Calculated properties

Crystal; Functional; Remark; Result
CHCHCCHC/HfSi(210) (Si termination, lattice parameters b < c < a); rev-vdW-DF2; -; "net Bader charge on the adsorbate -2.94 e; work function change on adsorption (one adsorbate per 1.07 nm²) -0.29 eV; highest harmonic wavenumber of the adsorbate 3021 cm-1"
single Co adatom on the Al(111) surface whose outermost layer is one-quarter Cu; RPBE; "not checked against measurements; the adatom is metastable, as it's lower once it enters or rearranges the surface; functionals disagree on its spin; the added element's arrangement is assumed"; barrier for exchange with a surface atom 0.267 eV